tetragonal HgCd<sub>2</sub>BeTe<sub>4</sub> (#121) by MACE-MPA-0 (machine-learned potential) → θ<sub>D</sub> from elastic constants 165.2 K
tetragonal ZnCdMg<sub>2</sub>O<sub>4</sub> (#121) by DFT (PBEsol) → θ<sub>D</sub> from elastic constants 392.0 K